{"compound": "Ca2BaPN", "space_group": "Cc", "method": "GGA-PBEsol", "density [g/cm³]": 3.69}
{"compound": "CoCuLi2O4", "space_group": "Imma", "system": "no spin", "method": "r2SCAN+U", "energy of formation [eV/atom]": -1.45}
{"compound": "NaLi2N9", "space_group": "R-3c", "method": "r²SCAN", "energy of formation [eV/atom]": -0.14}
{"compound": "mercuric bromide", "space_group": "P-3m1", "experiment": "HgBr2 (Cmc21): band gap 3.6 eV", "method": "HSE", "calculated band gap [eV]": 2.63}
{"compound": "Ga4MgYb", "space_group": "P-6m2", "method": "linear response in PBEsol", "electron-phonon coupling λ": 0.20}
{"compound": "Nb3TaB4O16", "space_group": "P-4m2", "method": "r²SCAN", "density [g/cm³]": 5.92, "energy above competing phases [meV/atom]": 0, "cohesive energy [eV/atom]": 6.89}
{"compound": "Sc3Ti2Si3", "space_group": "P63/mcm", "method": "r²SCAN", "remark": "the magnetic order is undecided", "net moment [μB/atom]": 0.26}
{"compound": "lanthanum arsenate", "space_group": "I41/a", "method": "r²SCAN", "mean electron mass [m_e]": 1.34}
{"compound": "BaCd2Tl2", "space_group": "I4/mmm", "system": "element: Ba", "method": "PET-MAD, harmonic (on a structure that the potential relaxed and DFT didn't)", "lowest optical phonon at Γ (negative if imaginary) by a learned potential [cm⁻¹]": 32, "highest phonon at Γ without the LO shift by a learned potential [cm⁻¹]": 141, "lowest phonon among the waves that double the cell (negative if imaginary) by a learned potential [cm⁻¹]": 9, "top of the phonon spectrum by a learned potential [cm⁻¹]": 148, "mean phonon frequency by a learned potential [cm⁻¹]": 67, "ratio of the lowest phonon gap's upper edge to its lower (1 if there is no gap) by a learned potential": 1.31}
{"compound": "Zn2CaAsP", "space_group": "P21/m", "method": "r²SCAN", "energy of formation [eV/atom]": -0.82}
{"compound": "gamma-lithium thiophosphate", "system": "temperature: 300", "method": "r²SCAN", "lattice thermal conductivity in its best direction at 300 K by the Boltzmann equation in r2SCAN [W/(m K)]": 5.51, "mean lattice thermal conductivity with one isotope of each element at 300 K by the Boltzmann equation in r2SCAN [W/(m K)]": 4.66, "share of the heat-carrying phonons' scattering that is by four-phonon collisions at 300 K by the Boltzmann equation in r2SCAN [%]": 15, "free path beyond which half of the heat is carried at 300 K by the Boltzmann equation in r2SCAN [nm]": 51.1}
{"compound": "Na2SrPb2Te4", "space_group": "R-3m", "method": "r2SCAN, of the electrons alone, at long wavelengths", "refractive index": 2.864, "birefringence": 0.367}